Simulation summary

| crystal | space group | functional | C33 [GPa] | C44 [GPa] | frequency of the highest optical mode at Γ in the computed cell [cm⁻¹] | ν (Hill average) | longitudinal wave speed cL in a polycrystal [km s⁻¹] | transverse acoustic velocity vT in polycrystalline form [km s⁻¹] |
|---|---|---|---|---|---|---|---|---|
| NaLaScNbO6 | R3 | HSE06 | 123.8 | 41.13 | 729.6 | 0.288 | 5.786 | 3.157 |